Computed values

transition-state theory on optB88-vdW//r²SCAN+rVV10 predicts that tetrakis(dimethylamido)hafnium adsorbed on a full inhibitor layer of trimethylamine (bound by NMe3 → C3H8N* + ½ H2; 3.4 per nm²), less one molecule per cell, on bare W(110) surface (1.48 nm² cell) (remark: not checked against measurements; with estimated vibrations) has an activation energy of non-dissociative desorption at 250 °C (Arrhenius) of 0.89 eV, a log10 of the first-order rate constant for molecular desorption in s⁻¹ at 150 °C of 8.4, a log10 of the first-order rate constant for molecular desorption in s⁻¹ at 250 °C of 10.5 and a log10 of the first-order rate constant for molecular desorption in s⁻¹ at 350 °C of 11.9.

transition-state theory on optB88-vdW//r²SCAN+rVV10 gives Mo(CO)6 adsorbed on a full inhibitor layer of 1,2,4-triazole (bound by triazole + NH2* → C2H2N3* + NH3; 3.4 per nm²), less one molecule per cell, on amorphous Si3N4, surface groups: 4.3 NH2/nm² + 4.3 NH/nm² (1.16 nm² cell) (remark: not checked against measurements; one patch of a glass that a learned potential made; the slab has a lower form; with estimated vibrations) an activation energy of non-dissociative desorption at 250 °C (Arrhenius) of 0.76 eV, a log10 of the first-order rate constant for molecular desorption in s⁻¹ at 150 °C of 7.4, a log10 of the first-order rate constant for molecular desorption in s⁻¹ at 250 °C of 9.1 and a log10 of the first-order rate constant for molecular desorption in s⁻¹ at 350 °C of 10.3.

transition-state theory on r²SCAN+rVV10 gives MoCl5 adsorbed on a full inhibitor layer of butylamine (bound by BuNH2 → C4H10N* + ½ H2; 5.6 per nm²) on bare TiN(100) slab (1.78 nm² cell) (remark: not checked against measurements; the adsorbed precursor is ionized, so this holds only at about one per cell; with estimated vibrations) an activation energy of non-dissociative desorption at 400 °C (Arrhenius) of 1.46 eV, a log10 of the pre-exponential factor for molecular desorption in s⁻¹ at 400 °C of 16.8, a log10 of the first-order rate constant for molecular desorption in s⁻¹ at 250 °C of 2.7, a log10 of the first-order rate constant for molecular desorption in s⁻¹ at 400 °C of 5.9 and a log10 of the first-order rate constant for molecular desorption in s⁻¹ at 550 °C of 7.9.

transition-state theory on rev-vdW-DF2//r²SCAN+rVV10 predicts that RuO4 adsorbed on a full inhibitor layer of 2,2,6,6-tetramethyl-3,5-heptanedione (enol) (bound by Hthd → C11H19O2* + ½ H2; 1.9 per nm²) on bare Ru(0001) surface (1.57 nm² cell) (remark: not checked against measurements; the adsorbed precursor is ionized, so this holds only at about one per cell; with estimated vibrations) has an activation energy of non-dissociative desorption at 250 °C (Arrhenius) of 0.76 eV, a log10 of the first-order rate constant for molecular desorption in s⁻¹ at 150 °C of 6.3, a log10 of the first-order rate constant for molecular desorption in s⁻¹ at 250 °C of 8.1 and a log10 of the first-order rate constant for molecular desorption in s⁻¹ at 350 °C of 9.2.

transition-state theory on ωB97M-V//r²SCAN+rVV10 predicts that (dimethylamino)trimethylsilane adsorbed on bare amorphous Al2O3 (1.11 nm² cell) (remark: not checked against measurements; one patch of a glass that a learned potential made) has an activation energy of non-dissociative desorption at 250 °C (Arrhenius) of 1.84 eV, a log10 of the first-order rate constant for molecular desorption in s⁻¹ at 150 °C of -2.8, a log10 of the first-order rate constant for molecular desorption in s⁻¹ at 250 °C of 1.4, a log10 of the first-order rate constant for molecular desorption in s⁻¹ at 350 °C of 4.2 and a log10 of the first-order rate constant for molecular desorption in s⁻¹ at 450 °C of 6.2.

transition-state theory on r²SCAN+rVV10 gives acetylacetone (enol) adsorbed on methylated a-SiO2 (SiOCH model) with 2.8 Si-CH3 and 1.4 OH per nm² (1.45 nm² cell) (remark: not checked against measurements; one patch of a glass that a learned potential made; the slab may have a lower form) an activation energy of non-dissociative desorption at 250 °C (Arrhenius) of 0.73 eV, a log10 of the pre-exponential factor for molecular desorption in s⁻¹ at 250 °C of 17.5, a log10 of the first-order rate constant for molecular desorption in s⁻¹ at 150 °C of 8.8, a log10 of the first-order rate constant for molecular desorption in s⁻¹ at 250 °C of 10.5, a log10 of the first-order rate constant for molecular desorption in s⁻¹ at 350 °C of 11.6 and a log10 of the first-order rate constant for molecular desorption in s⁻¹ at 450 °C of 12.4.

transition-state theory on r²SCAN+rVV10 gives (cyclopentadienyl)tris(dimethylamido)hafnium adsorbed on a full inhibitor layer of trimethoxy(propyl)silane (bound by Si(nPr)(OMe)3 + H* → SiC5H13O2* + CH4O; 2.5 per nm²), less one molecule per cell, on amorphous HfO2 surface bearing 6.7 OH groups per nm² (1.19 nm² cell) (remark: not checked against measurements; one patch of a glass that a learned potential made; with estimated vibrations) an activation energy of non-dissociative desorption at 250 °C (Arrhenius) of 0.95 eV, a log10 of the pre-exponential factor for molecular desorption in s⁻¹ at 250 °C of 19.1, a log10 of the first-order rate constant for molecular desorption in s⁻¹ at 150 °C of 7.8, a log10 of the first-order rate constant for molecular desorption in s⁻¹ at 250 °C of 10.0 and a log10 of the first-order rate constant for molecular desorption in s⁻¹ at 350 °C of 11.4.

transition-state theory on optB88-vdW//r²SCAN+rVV10 gives (cyclopentadienyl)tris(dimethylamido)hafnium adsorbed on a full inhibitor layer of HCOOH (bound by HCOOH → CHO2* + ½ H2; 6.7 per nm²), less one molecule per cell, on bare Cu(111) (1.48 nm² cell) (remark: not checked against measurements; the inhibitors move aside, over an unknown barrier; with estimated vibrations) an activation energy of non-dissociative desorption at 250 °C (Arrhenius) of 1.21 eV, a log10 of the first-order rate constant for molecular desorption in s⁻¹ at 150 °C of 5.1, a log10 of the first-order rate constant for molecular desorption in s⁻¹ at 250 °C of 7.9 and a log10 of the first-order rate constant for molecular desorption in s⁻¹ at 350 °C of 9.7.

transition-state theory on HSE06-D3(BJ)//r²SCAN+rVV10 predicts that B2H6 adsorbed on bare Ge(100), with buckled dimers (p(2×2)) (1.28 nm² cell) (remark: not checked against measurements) has an activation energy of non-dissociative desorption at 250 °C (Arrhenius) of 0.38 eV, a log10 of the first-order rate constant for molecular desorption in s⁻¹ at 150 °C of 10.2, a log10 of the first-order rate constant for molecular desorption in s⁻¹ at 250 °C of 11.1, a log10 of the first-order rate constant for molecular desorption in s⁻¹ at 350 °C of 11.7 and a log10 of the first-order rate constant for molecular desorption in s⁻¹ at 450 °C of 12.1.